We ran rev-vdW-DF2 on CH3CH2CH2C adsorbed on the Ru(10-11) surface and found that its d(C_ads–Ru_surf), shortest is 2.13 Å and its maximum C–C bond distance in the adsorbate is 1.53 Å.